## Cs2LiSbI6 [Fm-3m], -1.5% biaxial strain in the (001) plane
SevenNet-0 (machine-learned potential) results
strain energy per atom: 1.350 meV per atom
average in-plane stress (σxx + σyy)/2 (tensile > 0): -0.341 GPa

## Ni5Ge3 [No. 65]
MACE-MPA-0 (machine-learned potential) results
volume per atom: 12.2 Å³ per atom

## Ti3Co3Ge2Si [No. 174], +0.75% biaxial strain in the (10-10) plane
MACE-MPA-0 (machine-learned potential) results
strain energy per atom: 1.182 meV per atom
average in-plane stress (σxx + σyy)/2 (tensile > 0): 1.839 GPa

## delafossite LaCuO2
GGA-PBE results
lowest q = 0 optical phonon frequency ν_opt (minus sign if imaginary): 108.0 1/cm
average high-frequency dielectric constant: 4.759
long-wavelength index of refraction (isotropic average): 2.182
birefringence Δn (ne − no): -0.104